Calculated properties

We ran PBEsol on LiMg in P-6m2, No. 187 (+1.5% biaxial strain in the (10-10) plane) and found that its density of electronic states g(E) within roughly 0.2 eV on either side of the Fermi level is 0.468 states/eV per atom, its Fermi-surface average of vF is 8.220 10⁵ m/s, its elastic strain energy is 0.716 meV atom⁻¹ and its avg. in-plane stress (+ = tension) is 0.356 GPa. When Co2Pt2PdNi in C2/m, No. 12 (at 3 GPa) is calculated with LDA, the density of electronic states g(E) within roughly 0.2 eV on either side of the Fermi level is 1.145 states/eV per atom, the spin polarisation of the electronic states near the Fermi level is -53.76 % and the max. atomic spin moment ms is 1.859 μ_B. We ran PBE on Zr3O in P6322, No. 182 (+1.5% biaxial strain in the (10-10) plane, other dimensions held) (remark: doubtful: the average over energy may be far from the value at the Fermi level itself, and can even change the other way) and found that its density of electronic states g(E) within roughly 0.2 eV on either side of the Fermi level is 0.738 states/eV per atom. When ReRu9 in P-6m2, No. 187 is calculated with PBEsol, the density of electronic states g(E) within roughly 0.2 eV on either side of the Fermi level is 0.785 states/eV per atom. When PtNiAl3 in P3m1, No. 156 is calculated with r²SCAN, the density of electronic states g(E) within roughly 0.2 eV on either side of the Fermi level is 0.196 states/eV per atom. When HfZrN2 in P-6m2, No. 187 (on the lattice of HfTiN2) is calculated with LAK, the density of electronic states g(E) within roughly 0.2 eV on either side of the Fermi level is 0.222 states/eV per atom and the Fermi-surface average of vF is 6.901 10⁵ m/s. When TaWRu2 in Pmmm, No. 47 is calculated with r²SCAN, the density of electronic states g(E) within roughly 0.2 eV on either side of the Fermi level is 1.044 states/eV per atom and the Fermi-surface average of vF is 4.358 10⁵ m/s. When Ge4Si3C in Pm, No. 6 is calculated with revTPSS, the density of electronic states g(E) within roughly 0.2 eV on either side of the Fermi level is 0.162 states/eV per atom.